BEEF-vdW gives neutral Sn on the Cu site in Ag2CuSnTe4 in No. 121 (32-atom simulation cell) a density of electronic states g(E) within roughly 0.4 eV on either side of the Fermi level of 0.316 states/eV per atom.

MS-B86bl predicts that a neutral Zr vacancy (16-fold site) in Zr4SiC2 in P21/m (28-atom cell) has a density of electronic states g(E) within roughly 0.4 eV on either side of the Fermi level of 0.490 states/eV per atom.

r²SCAN gives BiSb7P6Se2 in No. 8 (remark: doubtful: it relaxed to a cell whose proportions differ from the given one's by over 8%) a density of electronic states g(E) within roughly 0.4 eV on either side of the Fermi level of 0.258 states/eV per atom and a ΔE_mix vs. Pm Bi4P3Se and Pm Sb4P3Se of -2.542 meV atom⁻¹.

HSE predicts that a Ga-for-Al substitution in beta1-Cu3Al (1 in every 8 substituted) has a density of electronic states g(E) within roughly 0.4 eV on either side of the Fermi level of 0.226 states/eV per atom.

r²SCAN predicts that a Mg-for-Zn substitution in YSc2Zn in No. 123 (1 in every 8 substituted) has a density of electronic states g(E) within roughly 0.4 eV on either side of the Fermi level of 1.182 states/eV per atom.

GGA-PBEsol predicts that neutral B at an interstitial site in NbMnAu2 in No. 123 (32-atom simulation cell) has a density of electronic states g(E) within roughly 0.4 eV on either side of the Fermi level of 0.732 states/eV per atom, a total spin magnetic moment of the cell of 0.000 Bohr magnetons and a maximum spin magnetic moment on a single atom of 3.734 Bohr magnetons.

MS-PBEl gives a Ga-for-Ge substitution (next to 5 Ni and 4 Pt) in PtNi3Ge2 in No. 99 (dopant: Ga, 25%) a density of electronic states g(E) within roughly 0.4 eV on either side of the Fermi level of 0.345 states/eV per atom.

optB88-vdW gives a neutral Nb vacancy in Zr2NbCN2 in I4/mmm (30-atom cell) a density of electronic states g(E) within roughly 0.4 eV on either side of the Fermi level of 0.229 states/eV per atom.

MS-PBEl predicts that a neutral Y vacancy in Mg3Y3Ir2Zn in P31m (27-atom cell) has a density of electronic states g(E) within roughly 0.4 eV on either side of the Fermi level of 0.618 states/eV per atom.

AM05 gives Nb4AuSiC2 in No. 187 a density of electronic states g(E) within roughly 0.4 eV on either side of the Fermi level of 0.498 states/eV per atom.

HSE gives a neutral N self-interstitial in ZrTi5N6 in No. 123 (48-atom simulation cell) a density of electronic states g(E) within roughly 0.4 eV on either side of the Fermi level of 0.306 states/eV per atom.

BEEF-vdW predicts that L12 TiAl3 in Pm-3m has a density of electronic states g(E) within roughly 0.4 eV on either side of the Fermi level of 0.560 states/eV per atom.